Crystal & System & Theory & Remark & d$_{min}$(Ge–Ge) [Å] & Largest bonded Ge–Ge distance [Å] & Surface–adsorbate Ge–Si bond length [Å] \\
\hline
2×1-reconstructed Ge(100) slab with both atoms of every dimer singly H-terminated & surface Ge atom (bonded to 3 Ge, and to Si of the adsorbate; level with the adsorbate-free surface's top heavy atom) beside the adsorbed product of the step Ge-H* + SiH3(NiPr2) → Ge-SiH3* + HNiPr2, surface concentration Γ = 0.78 nm⁻² & r2SCAN+rVV10 & the product may have lower forms & 2.45 & 2.50 & 2.37 \\